DFT results

Formula & Space group & Functional & Calculated band gap [eV] \\
\hline
Ti$_{4}$Mo$_{2}$C$_{3}$Sb$_{3}$ & C2/c & DFT (r2SCAN) & 0.00 \\
Li2ReO3 & R-3c & hybrid DFT (HSE06) & 2.54 \\
CsNa$_{2}$VSe$_{4}$ & I-42m & hybrid DFT (HSE06) & 1.96 \\
LiFeF$_{6}$ & P4$_{2}$nm & hybrid DFT (HSE06) & 3.68 \\
BiTe$_{2}$ & C2/m & hybrid DFT (HSE06) & 0.70 \\
BaLa$_{2}$In$_{2}$Se$_{7}$ & Pbam & hybrid DFT (HSE06) & 1.54 \\
C$_{11}$H$_{13}$N$_{5}$NiOS$_{4}$ & P2$_{1}$ & hybrid DFT (HSE06) & 2.17 \\
LaCuNb$_{2}$O$_{7}$Br & P4/mmm & DFT (r2SCAN) & 0.38 \\